Hf3CrAl2C2 in P3m1, no. 156, neutral O_i center, 32-atom cell / HSE / total magnetic moment per cell 9.075 μB / highest spin moment of any atom 2.520 μB
NbTeBr3 in P2/c, neutral Br vacancy (site 1 of 3), 40-atom cell / r2SCAN+D3(BJ) / total magnetic moment per cell 1 μB / highest spin moment of any atom 0.637 μB
Ra2IrNiO6 in Fm-3m, neutral O vacancy, 30-atom cell / r²SCAN / total magnetic moment per cell 13 μB / highest spin moment of any atom 1.745 μB
I in P2/c, neutral I interstitial, 32-atom cell / r2SCAN+D3(BJ) (remark: doubtful) / total magnetic moment per cell 1 μB
HfGeO4 in I41/amd, no. 141, neutral H_i center, 36-atom cell / GGA-PBEsol / total magnetic moment per cell 1 μB / highest spin moment of any atom 0.153 μB
TlNiGaF6 in P312, no. 149, neutral Ni_i center, 27-atom cell / r2SCAN+rVV10 / total magnetic moment per cell 6 μB / highest spin moment of any atom 1.735 μB
In6AlP5Sb2 in R3m, no. 160, S_P center (site 2 of 5), 5% S / TM (remark: doubtful) / total magnetic moment per cell 0.164 μB / highest spin moment of any atom 0.011 μB
CrAg3S4 in I-42m, no. 121, Sb_S center, 1 in 16 / HSE / total magnetic moment per cell 5.872 μB / highest spin moment of any atom 2.189 μB
M'-GdTaO4, Ru_Ta center, 1 in 4 / SOGGA / total magnetic moment per cell 31 μB / highest spin moment of any atom 6.806 μB
Rb2PdH6 in Fm-3m, no. 225, Sr_Rb center, 1 in 8 / GGA-PBEsol (remark: doubtful) / total magnetic moment per cell 0.087 μB / highest spin moment of any atom 0.004 μB
NiAl2O4 in I41/amd, no. 141, Zr_Ni center, 1 in 4 / r²SCAN / total magnetic moment per cell 4 μB
Ca2Ta2O7 in Fd-3m, Si substituting for O (next to 4 Ca), 1 in 28 / GGA-PBEsol / total magnetic moment per cell 2.002 μB
CsHS in I4/m, Sb substituting for S, 1 in 8 / HSE / total magnetic moment per cell 1 μB / highest spin moment of any atom 0.552 μB
CaAlSiO4F in C2/c, In substituting for Si, 1 in 4 / GGA-PBEsol / total magnetic moment per cell 1 μB / highest spin moment of any atom 0.244 μB
Mg2Zn4S5Te in P3, no. 143, In_Mg center (4-fold site), 1 in 6 / r²SCAN / total magnetic moment per cell 1 μB / highest spin moment of any atom 0.257 μB
SiO2 in P6322, no. 182, Mg_Si center, 8.33% Mg / r2SCAN+D3(BJ) / total magnetic moment per cell 2 μB / highest spin moment of any atom 0.388 μB
FeVO4 in Imma, no. 74, neutral Va_Fe center, 24-atom cell / GGA-PBEsol (remark: doubtful: the moment doesn't fit the electron count, so bands are partly filled on this k-mesh) / total magnetic moment per cell 4.356 μB / highest spin moment of any atom 2.362 μB
GdCuOSe in P4/nmm, Sb substituting for Se, 1 in 8 / r2SCAN+SOC (remark: doubtful) / total magnetic moment per cell 55.62 μB / highest spin moment of any atom 6.725 μB / magnitude of the largest atomic orbital magnetic moment 0.002 μB
RbKHgTe in F-43m, no. 216, Sr_K center, 1 in 8 / M06-SX (remark: doubtful) / total magnetic moment per cell 1 μB
CdZnSeTe in I212121, Bi substituting for Se (site 2 of 2), 1 in 8 / HSE (remark: doubtful) / total magnetic moment per cell 0.000 μB / highest spin moment of any atom 0.000 μB
two-layer pseudowollastonite (CaSiO3), Ta_Ca center (site 2 of 2), 1 in 6 / GGA-PBEsol / total magnetic moment per cell 2.965 μB
Zr3TiS8, neutral S vacancy (next to 1 Ti and 2 Zr) in a sheet, 36-atom cell / r²SCAN (remark: doubtful: the run may have ended in a false, metastable or unconverged electronic or spin state) / total magnetic moment per cell 2 μB / highest spin moment of any atom 0.575 μB
ordered Cd0.4Zn0.6S0.4Te0.6 in Cm, no. 8, Ga_Cd center (next to 4 Te), 1 in 6 / HSE12s (remark: doubtful) / total magnetic moment per cell 0.500 μB / highest spin moment of any atom 0.133 μB
KBe4As3 in P4/mmm, no. 123, neutral Va_K center, 32-atom cell / HSE12s (remark: doubtful) / total magnetic moment per cell 0.000 μB / highest spin moment of any atom 0.000 μB
ordered In0.5Al0.5N in Pm, no. 6, Si_N center (site 3 of 8), 1 in 16 / GGA-PBEsol (remark: doubtful) / total magnetic moment per cell 0.498 μB / highest spin moment of any atom 0.091 μB
LaIrSbO6 in P312, neutral O interstitial, 27-atom cell / HSE12s / total magnetic moment per cell 3 μB / highest spin moment of any atom 0.730 μB
Sr3AsClBr2 in P4/mmm, no. 123, S_Br center, 1 in 8 / r²SCAN (remark: doubtful) / total magnetic moment per cell 0.424 μB / highest spin moment of any atom 0.040 μB
berndtite (SnS2) in P-3m1, no. 164, Ta_Sn center, 1 in 9 / r2SCAN+rVV10 (remark: doubtful) / total magnetic moment per cell 1 μB
AlN in Fm-3m, no. 225, Mo_Al center, 1 in 27 / LDA / total magnetic moment per cell 3 μB / highest spin moment of any atom 2.462 μB
Y3Sc4InN8 in P-4m2, neutral Sc vacancy (site 1 of 3), 32-atom cell / GGA-PBEsol (remark: doubtful: the moment doesn't fit the electron count, so bands are partly filled on this k-mesh) / total magnetic moment per cell 0.688 μB / highest spin moment of any atom 0.094 μB
ordered GaP0.875As0.125 in P1, no. 1, neutral Va_Ga center (site 5 of 8), 32-atom cell / GGA-PBEsol (remark: doubtful) / total magnetic moment per cell 0.081 μB / highest spin moment of any atom 0.020 μB
Mg2SiO4 in Cmc21, no. 36, Re_Mg center (4-fold site), 1 in 12 / GGA-PBEsol / total magnetic moment per cell 3 μB / highest spin moment of any atom 1.562 μB